{"compound": "La2P2SeS", "space_group": "Pnma", "method": "PBE0", "remark": "doubtful: it includes the strain energy of another functional's geometry", "formation energy referenced to the Pnma phases of LaPS and LaPSe [meV per atom]": 17.84}
{"compound": "La8P8Se7S", "space_group": "Pm", "method": "r2SCAN", "formation energy referenced to the Pnma phases of LaPS and LaPSe [meV per atom]": 5.885}